Task: estimate the r2SCAN result for ZnSr2O3 [#62] (+1% biaxial strain in the (100) plane).
Answer: longest O–neighbour distance in the first coordination sphere 2.025 Å and strain perpendicular to the (100) plane -0.835 %

Q: What does r2SCAN give for monoclinic Ag2CO3 (+1.5% biaxial strain in the (010) plane)?
A: The longest O–neighbour distance in the first coordination sphere is 1.299 Å and the strain perpendicular to the (010) plane is -1.241 %.

Q: What does HSE06 give for Pt3CoO6 [#65] (at 4 GPa) (remark: not the ground state)?
A: The longest O–neighbour distance in the first coordination sphere is 2.157 Å and the relative volume change is -1.663 %.

Task: estimate the r2SCAN result for ZrGeO4 [#65].
Answer: longest O–neighbour distance in the first coordination sphere 2.119 Å

Task: estimate the PBEsol result for SrO2 [#15] (at 10 GPa).
Answer: longest O–neighbour distance in the first coordination sphere 1.473 Å and relative volume change -15.78 %

Q: What does HSE06 give for monoclinic WMgO4 (+1% biaxial strain in the (001) plane)?
A: The longest O–neighbour distance in the first coordination sphere is 2.140 Å and the strain perpendicular to the (001) plane is -0.639 %.

Q: What does r2SCAN give for Na2KPO3S [#8] (-1.5% biaxial strain in the (001) plane)?
A: The longest O–neighbour distance in the first coordination sphere is 1.536 Å and the strain perpendicular to the (001) plane is 1.029 %.

Task: estimate the HSE06 result for ZrTiGe2O8 [Immm] (at 10 GPa).
Answer: longest O–neighbour distance in the first coordination sphere 2.037 Å and relative volume change -3.834 %

Q: What does r2SCAN give for GaO [Immm] (at 8 GPa)?
A: The longest O–neighbour distance in the first coordination sphere is 2.054 Å and the relative volume change is -6.587 %.

Q: What does r2SCAN give for ferroelectric orthorhombic HfO2?
A: The longest O–neighbour distance in the first coordination sphere is 2.234 Å.

Task: estimate the r2SCAN result for moganite (SiO2) (+1.5% biaxial strain in the (100) plane).
Answer: longest O–neighbour distance in the first coordination sphere 1.620 Å and strain perpendicular to the (100) plane -0.146 %

Q: What does HSE06 give for HfCd2O4 [#12] (+2.25% biaxial strain in the (001) plane) (remark: doubtful: two programs disagree under PBEsol)?
A: The longest O–neighbour distance in the first coordination sphere is 2.245 Å.

Task: estimate the r2SCAN result for Pb3O4 [#55] (-1.5% biaxial strain in the (100) plane).
Answer: longest O–neighbour distance in the first coordination sphere 2.526 Å and strain perpendicular to the (100) plane 0.801 %

Q: What does r2SCAN give for In2O3 [Pbcn] (-0.75% uniaxial strain along [010])?
A: The longest O–neighbour distance in the first coordination sphere is 2.306 Å and the avg. transverse strain εT is 0.243 %.

Q: What does r2SCAN give for Ge2N2O [Cmc21] (+1% uniaxial strain along [010])?
A: The longest O–neighbour distance in the first coordination sphere is 1.758 Å and the avg. transverse strain εT is -0.143 %.

Q: What does r2SCAN give for CuBa2O3 [#71] (+1.5% biaxial strain in the (001) plane)?
A: The longest O–neighbour distance in the first coordination sphere is 2.089 Å and the strain perpendicular to the (001) plane is -1.088 %.

Q: What does r2SCAN give for ordered Mg0.5Zn0.5O [#59]?
A: The longest O–neighbour distance in the first coordination sphere is 2.153 Å.

Task: estimate the r2SCAN result for polar orthorhombic ZrO2 (-0.5% biaxial strain in the (010) plane).
Answer: longest O–neighbour distance in the first coordination sphere 2.259 Å and strain perpendicular to the (010) plane 0.344 %

Q: What does HSE06 give for PdP2O6 [#53] (+3% uniaxial strain along [100])?
A: The longest O–neighbour distance in the first coordination sphere is 1.592 Å and the avg. transverse strain εT is -1.600 %.

Task: estimate the HSE06 result for Ta2O5 [#65] (+1.2% biaxial strain in the (100) plane).
Answer: longest O–neighbour distance in the first coordination sphere 2.226 Å and strain perpendicular to the (100) plane -0.821 %

Q: What does r2SCAN+rVV10 give for TlMoOCl4 [#5] (-0.75% biaxial strain in the (100) plane)?
A: The longest O–neighbour distance in the first coordination sphere is 1.691 Å and the strain perpendicular to the (100) plane is 0.833 %.

Task: estimate the HSE06 result for CuLu3O6 [#2] (+3% uniaxial strain along [100]).
Answer: longest O–neighbour distance in the first coordination sphere 2.252 Å and avg. transverse strain εT -0.944 %

Q: What does HSE06 give for Cd2K2OSe2 [#12] (+1.5% biaxial strain in the (010) plane)?
A: The longest O–neighbour distance in the first coordination sphere is 2.121 Å and the strain perpendicular to the (010) plane is -0.676 %.

Q: What does r2SCAN+D3(BJ) give for ordered Cd0.25Hg0.75O [#6] (-1% biaxial strain in the (010) plane)?
A: The longest O–neighbour distance in the first coordination sphere is 2.153 Å and the strain perpendicular to the (010) plane is 1.288 %.

Q: What does r2SCAN give for NbYO4 [#13] (at 7.5 GPa)?
A: The longest O–neighbour distance in the first coordination sphere is 1.943 Å and the relative volume change is -4.238 %.

Q: What does r2SCAN give for MgAl2O4 [Cmcm] (+0.75% uniaxial strain along [100])?
A: The longest O–neighbour distance in the first coordination sphere is 2.019 Å and the avg. transverse strain εT is -0.091 %.

Q: What does r2SCAN give for IrAlLi2O4 [#10] (-1% biaxial strain in the (100) plane)?
A: The longest O–neighbour distance in the first coordination sphere is 2.267 Å and the strain perpendicular to the (100) plane is 0.565 %.

Q: What does r2SCAN give for ZrMo2O8 [Pmn21] (-0.8% biaxial strain in the (001) plane)?
A: The longest O–neighbour distance in the first coordination sphere is 2.054 Å and the strain perpendicular to the (001) plane is 0.587 %.

Q: What does r2SCAN give for NbInO4 [#30]?
A: The longest O–neighbour distance in the first coordination sphere is 2.199 Å.

Q: What does PBEsol give for AgTeO [#1]?
A: The longest O–neighbour distance in the first coordination sphere is 1.911 Å.

Task: estimate the r2SCAN+D3(BJ) result for SO3 [P21/c] (+0.75% biaxial strain in the (001) plane).
Answer: longest O–neighbour distance in the first coordination sphere 1.631 Å and strain perpendicular to the (001) plane -0.487 %

Task: estimate the PBEsol result for TeO2 [#5] (at 6 GPa).
Answer: longest O–neighbour distance in the first coordination sphere 2.002 Å and relative volume change -11.60 %